Computed values

KBr(100) on BaSe(100) was studied in r²SCAN+rVV10, where its ideal work of separation equals 0.559 J m⁻², its shortest interatomic distance across the interface equals 3.28 Å and its interface dipole equals -0.183 eV.
Within r²SCAN+rVV10, I4/mcm Zr2Si(101) on P63mc ZnO(10-10) (remark: this method failed a lab check: work of separation) is found to have an ideal work of separation of 2.41 J m⁻².